Simulation summary

Compound; Symmetry; System; Functional; Speed of sound (shear waves, polycrystal) [km s⁻¹]; Debye temperature derived from elastic moduli [K]
trigonal SrFeCr2O8; P-3m1; -; PBEsol; 2.743; 380.2
tetragonal BaCdBiH; P4/nmm; -; PBEsol; 1.538; 174.5
ScAgSn2Se4; P1; -; PET-OMat-S (machine-learned potential); 1.683; 191.8
orthorhombic HfTi2Pt4Sb4; Ama2; -; PET-OMat-S (machine-learned potential); 2.153; 254.9
tetragonal In2GaAl2N5; I-4m2; -; PBEsol; 3.795; 543.4
trigonal AgNi3Cu2; P-3m1; at the lattice parameters of CoNi3Cu2; PBEsol; 2.975; 452.1
hexagonal MnGeN2 (manganese germanium nitride); P63/mmc; -; HISS; 5.077; 763.2
monoclinic NbPtAg3Pd; C2/m; -; SevenNet-0 (machine-learned potential); 1.688; 221.7
AlNiO3; R3c; on the lattice of TiNiO3; PBEsol; 4.107; 634.7
HfZn3AlGa2; P1; -; PET-MAD-S 1.6 (machine-learned potential); 2.579; 326.9
LiSr2RuO6; I4/m; -; r2SCAN; 2.688; 393.2
orthorhombic LaTlS2; Imma; -; PBEsol; 1.890; 209.7
GaAlP2; C2/m; -; r2SCAN; 4.084; 490.8
tetragonal Ba3SrTi4O10; I4/mmm; -; r2SCAN; 3.788; 514.6
orthorhombic Mn4P2O9; Pnma; -; PBEsol; 2.888; 413.7
monoclinic RbInP; C2/m; -; r2SCAN; 2.124; 227.4
monoclinic CsBe2I5; C2; -; HSE12+SOC; 1.128; 108.9
Co3Pt4Cu; P4/mmm; -; r2SCAN; 2.383; 334.9
monoclinic CsZn2I5; C2; -; HSE12+SOC; 0.868; 81.05
trigonal SnSi4C5; P3m1; -; GFN1-xTB (tight binding); 5.419; 789.6
tetragonal Mg2Co2Ge; P4/mbm; -; PBEsol; 3.158; 430.0
C6N4; P-43m; -; r²SCAN+D3(BJ); 10.40; 1823
orthorhombic Fe3Cu; Cmcm; -; PET-OMat-S (machine-learned potential); 1.990; 295.5
orthorhombic Ru2NiSn3; Cmmm; at the lattice parameters of Fe2NiSn3; r2SCAN; 2.811; 356.8